Formula & Space group & Case & expt. & Functional & Remark & Result \\
\hline
potassium tritelluride & Pnma, No. 62 & shear strain of +2.4% between the [010] and [001] directions & - & PBEsol & - & m_e* 0.21 m0 \\
ordered Hf0.25Zr0.75N & P-3m1, No. 164 & ordered P-3m1 structure with 12% unlike-atom pairs & - & PET-OMat-S (machine-learned potential) & - & volume 12.0 Å^3/atom \\
NiAs-type nickel(II) telluride & P6_3/mmc, No. 194 & - & formation enthalpy -8.52 kcal/mol (NiAs type, 298 K) & SevenNet-0 (machine-learned potential) & - & ΔE_f -0.20 eV atom⁻¹ \\
InGa5Sb2As4 & Pm & - & - & PBE & - & volume 27.0 Å^3/atom \\
Fe5Co4Pd & P4/m, No. 83 & - & - & LDA & - & total magnetic moment per atom 2.05 μB per atom \\
SnSi2O6 & C2, No. 5 & uniaxial strain ∥ [001]: +2%, transverse dimensions constant & - & HSE06@PBE & - & calculated lowest direct bandgap 5.389 eV \\
ordered Cd0.5Hg0.5S & R3m, No. 160 & uniaxial strain ε = -0.5% along [11-20] & - & Stillinger-Weber (force field) & - & strain energy E_s 0.165 meV/atom; uniaxial normal stress (compression negative) -0.425 GPa \\
RbZrBr3 & P63/mmc & - & - & AM05 & doubtful: it includes the strain energy of another functional's geometry & ΔE_f -1.41 eV atom⁻¹ \\